DFT results

According to PBEsol+DMFT at 600 K with a fixed double counting, paramagnetic, CoPd3S4 (P42/m) (double counting: fixed, bands: pbesol, kelvin: 600) has a calculated paramagnetic-phase band gap from dynamical mean-field theory of 0.3 eV, a largest long-lived local moment along one axis in paramagnetic DMFT of 1.09 Bohr magnetons and a largest DMFT instantaneous on-site magnetic moment (z component) of 1.48 Bohr magnetons.
At the hybrid DFT (HSE06) level, rhombohedral BaBiMgOsO6 (R3, No. 146) shows a calculated minimum direct energy gap of 2.47 eV, a crystal density of 8.27 g/cm³ and a signed distance to the hull of all other phases (positive above) of 15 meV/atom.
According to DFT (r2SCAN), tetragonal intermetallic SrGa2Sn3 (P4_2/mmc, No. 131) has a crystal density of 5.51 g/cm³, a signed distance to the hull of all other phases (positive above) of 86 meV/atom, a cohesive energy of 3.14 eV/atom and a DOS at EF of 0.25 per eV per atom.
According to r²SCAN+rVV10, orthorhombic lanthanum zinc sulfide La2Zn2S5 (Pbam, No. 55) (nonmagnetic calculation) has a formation energy from the elements of -1.79 eV/atom.
At the DFT (r2SCAN) level, orthorhombic cobalt silicide Co5Si3 (Cmmm, No. 65) shows an atomic volume of 10.4 Å^3/atom.
At the DFT (r2SCAN) level, monoclinic titanium gallium nitride Ti18Ga22N9 (C2/m, No. 12) (nonmagnetic calculation) shows a crystal density of 6.25 g/cm³, a cohesive energy of 4.82 eV/atom and a DOS at EF of 0.396 per eV per atom.
According to DFT (r2SCAN), monoclinic yttrium molybdenum oxide YMo3O6 (C2/m, No. 12) has a magnetic moment of 0.00 μ_B/atom.
At the DFT (r2SCAN) level, orthorhombic lithium cadmium tin germanide Li2CdSnGe (Imma, No. 74) shows a crystal density of 5.15 g/cm³, a signed distance to the hull of all other phases (positive above) of 46 meV/atom, a cohesive energy of 2.51 eV/atom and a DOS at EF of 0.13 per eV per atom.
At the r²SCAN+rVV10 level, tetragonal palladium(II) disulfate(110) (I4/m, No. 87) (remark: may be polar) shows a surface energy σ of 0.66 J m-2.
At the r²SCAN+rVV10 level, ErH2(BH4) (I4/mmm) shows an atomic volume of 8.8 Å^3/atom.
At the DFT (r2SCAN) level, tetragonal intermetallic Ta24Os5Au3(111) (P4/mmm, No. 123) shows a surface energy σ of 2.80 J m-2.
At the DFT-PBEsol level, tetragonal titanium vanadium silicide TiV2Si (P4_2/mmc, No. 131) shows a magnetic moment of 0.00 μ_B/atom.
At the DFT (r2SCAN) level, trigonal vanadium manganese gallium nitride V11MnGa6N6 (P31m, No. 157) shows a calculated E_gap of 0.00 eV.
According to DFT (r2SCAN), monoclinic manganese tungsten nitride Mn2WN3 (Cm, No. 8) has a bulk modulus B of 125 GPa.
According to DFT (r2SCAN), rhombohedral scandium aluminum chromium nitride Sc3AlCrN5 (R3m, No. 160) has a magnetic moment of 0.00 μ_B/atom.
According to r²SCAN+U, monoclinic magnesium vanadium oxide Mg9V7O16 (C2/m, No. 12) has a formation energy from the elements of -2.65 eV/atom.